Calculations on the etch step (*Si)3Si• + CH2F2(g) → (*Si)3SiF + CH2F(g) (the dangling bond taking F from CH2F2) on Si(111), with one F on each top Si atom (1.15 nm² cell) with HSE06-D3(BJ)//r2SCAN+rVV10 with a CCSD(T) cluster correction (remark: not checked against measurements) yield an energy of adsorption before the reaction step (negative if bound) of -0.21 eV, an overall reaction energy, separated reactants to separated products of -0.50 eV, a reaction energy before product desorption, relative to the separated reactants of -0.59 eV and a desorption energy of the gaseous reaction product of 0.09 eV.
With RPBE//r2SCAN+rVV10, we obtain for the etch step (*NH)(*O)2SiF + H(g) → (*O)2SiHF + *NH• (H• breaking the Si-N back bond, from the Si side; NH in place of one of the site's O neighbours) on α-cristobalite SiO2(101) with 4.9 single silanols per nm² (1.63 nm² cell) (remark: not checked against measurements) an energy of adsorption before the reaction step (negative if bound) of 0.06 eV.